| formula | space group | method | remark | net moment [μB per atom] |
|---|---|---|---|---|
| Cd2P2Se6 | R-3 | r2SCAN+rVV10 | - | 0.0 |
| NaBe2F5 | No. 15 | r2SCAN | - | 0.0 |
| TiRuIrIn | No. 131 | r2SCAN | - | 0.0 |
| NaLi2NbSe4 | No. 12 | r2SCAN+rVV10 | - | 0.0 |
| HfZrGe | No. 139 | r2SCAN | - | 0.0 |
| Bi4GeTe6S | No. 164 | HSE06+D3 | - | 0.0 |
| BaYAuTe3 | Cmcm | r2SCAN | - | 0.0 |
| CaZr2N3 | No. 71 | PBEsol | - | 0.0 |
| TiGeO4 | No. 65 | r2SCAN | - | 0.0 |
| W3OsAl2Si6 | No. 123 | r2SCAN | - | 0.0 |
| ordered Na1.5Li1.5TeF | No. 166 | HSE06+D3 | - | 0.0 |
| BaNi2Ge | No. 63 | r2SCAN | - | 0.0 |
| Ca2ScS3 | No. 164 | r2SCAN | - | 0.0 |
| CsBrF2 | No. 123 | r2SCAN+rVV10 | - | 0.0 |
| Ni3AgN | No. 221 | r2SCAN | - | 0.2 |
| NbSeCl | No. 160 | r2SCAN | - | 0.0 |
| Ca2MgWO6 | No. 148 | r2SCAN | - | 0.0 |
| PbGeO3 | No. 148 | rev-vdW-DF2 | - | 0.0 |
| HgSO4 | No. 31 | r2SCAN | - | 0.0 |
| CaZrTaN3 | P3m1 | r2SCAN | - | 0.0 |
| Cs2PaCl6 | No. 225 | r2SCAN+rVV10 | the magnetic order is undecided | 0.1 |
| RbAgTe | No. 129 | r2SCAN+rVV10 | - | 0.0 |
| KI3Cl2 | No. 5 | r2SCAN+rVV10 | - | 0.0 |
| Sn2Sb2Te5 | No. 166 | r2SCAN+rVV10 | - | 0.0 |